Calculated properties

barium tin sulfide (BaSnS2) [P21/c], (010) face, 11.9 Å thick layer
functional: AM05
remark: doubtful: it includes the strain energy of another functional's geometry
surface energy: 0.21 J/m²

ordered Hf0.2Ti0.8N(001) slab [Immm], 7.6 Å thick layer
functional: PBE
surface energy: 2.63 J/m²

ordered Hf0.5Ti0.5N(11-20) slab [P-6m2], 4.5 Å thick layer
functional: PBEsol
surface energy: 2.91 J/m²

ordered CoGe0.5Si0.5(001) slab [P21], 13.5 Å thick layer
functional: r²SCAN
remark: doubtful: it includes the strain energy of another functional's geometry
surface energy: 2.01 J/m²

ordered CdS0.4Se0.4Te0.2(100) slab [Imm2], 6.4 Å thick layer
functional: PBEsol
surface energy: 0.36 J/m²

K2ClBr [R-3m], (11-20) surface, 4.5 Å film
functional: MACE-MPA-0+D3(BJ) (machine-learned potential)
surface energy: 0.38 J/m²

TaSrNO2(010) slab [Pmc21], 17.2 Å thick layer
functional: MACE-MPA-0 (machine-learned potential)
surface energy: 1.40 J/m²

vanadium tungsten silicide (VW2Si6) [Fmmm], (001) face, 13.6 Å thick layer
functional: SevenNet-0 (machine-learned potential)
surface energy: 1.30 J/m²